Simulation summary

Q: What does TASK on r2SCAN geometries give for 1.0×10²¹ cm⁻³ P-doped SiC (polytype 4H, P63mc, Si-site dopant fraction 2.08%) (periodic array of neutral dopants, site beside 4 C (quasi-cubic), at the undoped r2SCAN lattice, site symmetry 3m, no spin-orbit coupling) (remark: not checked against measurements; another form is close in energy, and other methods may prefer it)?
A: The impurity scattering potential for electrons (rms matrix element times cell volume) at q = 1.18 Å⁻¹ and 0.00 eV from the conduction band edge is 21 eV Å³.

Q: What does TASK on r2SCAN geometries give for ZnO (space group P6_3mc) doped with 8.8×10²⁰ cm⁻³ of Hf replacing 2.08% of the Zn atoms (periodic array of neutral dopants, at the undoped r2SCAN lattice, no spin-orbit coupling) (remark: not checked against measurements)?
A: The impurity scattering potential for electrons (rms matrix element times cell volume) at q = 0.60 Å⁻¹ and 1.05 eV from the conduction band edge is 28 eV Å³.

Task: estimate the r²SCAN result for 1.3×10²¹ cm⁻³ Sb-doped SiC (polytype 4H, P63mc, Si-site dopant fraction 2.78%) (periodic array of neutral dopants, site beside 4 C (quasi-cubic), at the undoped r2SCAN lattice, site symmetry 3m, no spin-orbit coupling) (remark: not checked against measurements; another form is close in energy, and other methods may prefer it).
Answer: impurity scattering potential for electrons (rms matrix element times cell volume) at q = 0.79 Å⁻¹ and 0.40 eV from the conduction band edge 9 eV Å³

Q: What does r²SCAN give for SnO2 (P42/mnm) with Sb on 3.12% of the Sn sites (8.6×10²⁰ cm⁻³) (periodic array of neutral dopants, at the undoped r2SCAN lattice, no spin-orbit coupling) (remark: not checked against measurements)?
A: The impurity scattering potential for electrons (rms matrix element times cell volume) at q = 0.66 Å⁻¹ and 1.28 eV from the conduction band edge is 110 eV Å³.

Task: estimate the HSE06 on r2SCAN geometries result for InGaZnO4 (R3m) with Sc on 25% of the Zn sites (3.1×10²¹ cm⁻³) (crystal with Ga and Zn in separate layers, periodic array of neutral dopants, at the undoped r2SCAN lattice, no spin-orbit coupling) (remark: not checked against measurements).
Answer: impurity scattering potential for electrons (rms matrix element times cell volume) at q = 1.12 Å⁻¹ and 2.69 eV from the conduction band edge 15 eV Å³

Q: What does HSE06 on r2SCAN geometries give for R3m-phase InGaZnO₄ doped on the Zn site at Be/(Be + Zn) = 11.1 at.% (1.4×10²¹ Be atoms/cm³) (crystal with Ga and Zn in separate layers, periodic array of neutral dopants, at the undoped r2SCAN lattice, no spin-orbit coupling) (remark: not checked against measurements)?
A: The impurity scattering potential for electrons (rms matrix element times cell volume) at q = 0.73 Å⁻¹ and 1.51 eV from the conduction band edge is 19 eV Å³.

Task: estimate the LAK on r2SCAN geometries result for ZnO (P63mc) with Mg on 1.39% of the Zn sites (5.9×10²⁰ cm⁻³) (periodic array of neutral dopants, at the undoped r2SCAN lattice, no spin-orbit coupling) (remark: not checked against measurements).
Answer: impurity scattering potential for electrons (rms matrix element times cell volume) at q = 0.40 Å⁻¹ and 0.54 eV from the conduction band edge 26 eV Å³

Q: What does TASK on r2SCAN geometries give for SiC (polytype 4H, P63mc) with 3.8×10²⁰ cm⁻³ of Sn impurities at 0.781% occupancy of the C sublattice (periodic array of neutral dopants, site beside 4 Si (hexagonal), at the undoped r2SCAN lattice, site symmetry 3m, no spin-orbit coupling) (remark: not checked against measurements; another form is close in energy, and other methods may prefer it)?
A: The impurity scattering potential for electrons (rms matrix element times cell volume) at q = 1.18 Å⁻¹ and 0.00 eV from the conduction band edge is 120 eV Å³.